Q: What does GGA-PBEsol give for Y3Sc2GaN6 (Cm)?
A: The crystallographic density Dx is 5.634 g/cc, the average nearest-neighbour interatomic distance is 2.233 Å, the lattice parameter a is 16.80 Å, the b-axis length is 3.262 Å, the c-axis lattice parameter is 5.782 Å and the angle between the a and c axes of the conventional cell is 108.3 degrees.

Experimentally, MnZn3 (P63/mmc) has a = 2.75 Å (ε', Ni3Sn type, hcp subcell, metastable quenched phase).
Task: estimate the GGA-PBEsol result for MnZn3 (P6_3/mmc).
Answer: crystallographic density Dx 7.867 g/cc, average nearest-neighbour interatomic distance 2.626 Å, lattice parameter a 5.355 Å, c-axis lattice parameter 4.268 Å and average nearest-neighbor distance at the 12-coordinate Zn site 2.658 Å